DFT results

- 3C-silicon carbide (F-43m, cubic), point defect Cd_C, defect charge +1, spin moment 3 μB, concentration 1·10²⁰ cm⁻³, neglecting scattering by free electrons and holes: PBEsol (partly with r2SCAN force constants) + T-matrix and Boltzmann transport (remark: the same calculation in r2SCAN missed its lab check on dopants that give free carriers; the defect's scattering is probably a little low; leaves out scattering by the defect's spin or reorientation; may not be converged in the phonon mesh; from a small supercell, whose images affect the defect strongly) κ_lat at 300 K with the defect modeled as a pure force-constant perturbation 210 W/(m K)